## orthorhombic InTiHf3 [Cmcm], Ta-for-Hf substitution (site 2 of 3), doped with 16.7% tantalum
HSE06 results
density of electronic states g(E) within roughly 0.4 eV on either side of the Fermi level: 0.622 states/eV per atom

## monoclinic Ti4Li3O8 [C2/m], Hf-for-Ti substitution (site 1 of 3), doped with 25% hafnium
MS2 results
density of electronic states g(E) within roughly 0.4 eV on either side of the Fermi level: 0.253 states/eV per atom

## SrCa2LaIr [P4/mmm], neutral Ca vacancy (site 2 of 2), 30-atom cell
PBEsol results
density of electronic states g(E) within roughly 0.4 eV on either side of the Fermi level: 0.804 states/eV per atom

## LaPdAgSn2 [P4/nmm], neutral Sn vacancy (4-fold site), 30-atom cell
MGGAC results
density of electronic states g(E) within roughly 0.4 eV on either side of the Fermi level: 0.452 states/eV per atom

## orthorhombic CuCaO2 [Cmmm], neutral Cu monovacancy (10-fold site), supercell of 32 atoms
BEEF-vdW results
density of electronic states g(E) within roughly 0.4 eV on either side of the Fermi level: 0.296 states/eV per atom

## cubic Zn4AgCa [F-43m], Zr-for-Ca substitution, substitution level 1/4
r²SCAN results
density of electronic states g(E) within roughly 0.4 eV on either side of the Fermi level: 0.408 states/eV per atom

## Hf3NbMn8 [P3m1], V substituting for Hf (next to 1 Hf, 12 Mn and 3 Nb), 1 in 9
r²SCAN results
remark: doubtful
density of electronic states g(E) within roughly 0.4 eV on either side of the Fermi level: 0.810 states/eV per atom
DOS spin polarization near EF: -0.46 %
net spin magnetization integrated over the cell: 24.51 μB
maximum spin magnetic moment on a single atom: 3.128 μB

## TiZn [P4/mmm]
rVV10 results
density of electronic states g(E) within roughly 0.4 eV on either side of the Fermi level: 1.022 states/eV per atom

## Ru3PtPd2Si3 [Pm]
OFR2 results
density of electronic states g(E) within roughly 0.4 eV on either side of the Fermi level: 0.692 states/eV per atom

## TaNbRu3 [Cmcm]
r²SCAN results
density of electronic states g(E) within roughly 0.4 eV on either side of the Fermi level: 0.632 states/eV per atom
energy of mixing ΔE_mix (reference states: Ta2Ru3 and Nb2Ru3, both in space group I4/mmm): -0.094 meV atom⁻¹

## tetragonal SnAl2Ag9 [P4/mmm], neutral Ag monovacancy (site 1 of 4), supercell of 24 atoms
r²SCAN results
density of electronic states g(E) within roughly 0.4 eV on either side of the Fermi level: 0.316 states/eV per atom

## tetragonal AlIn2Te4 [I-42m]
HISS+SOC results
density of electronic states g(E) within roughly 0.4 eV on either side of the Fermi level: 0.257 states/eV per atom

## hexagonal Pt5Mo [P-62m], neutral Pt monovacancy (next to 2 Mo and 10 Pt), supercell of 36 atoms
r²SCAN+SOC results
density of electronic states g(E) within roughly 0.4 eV on either side of the Fermi level: 0.924 states/eV per atom

## tetragonal SnIn4Zn3Ba2 [P-4m2], neutral Zn antisite on the In site (site 2 of 3), supercell of 30 atoms
optPBE-vdW results
density of electronic states g(E) within roughly 0.4 eV on either side of the Fermi level: 0.401 states/eV per atom

## triclinic Pt4SSe5Te2 [P1], neutral Pt antisite on the Se site (site 3 of 5), supercell of 24 atoms
rVV10 results
density of electronic states g(E) within roughly 0.4 eV on either side of the Fermi level: 0.291 states/eV per atom

## tetragonal Pt9TaY2 [P4/mmm]
r²SCAN results
density of electronic states g(E) within roughly 0.4 eV on either side of the Fermi level: 0.357 states/eV per atom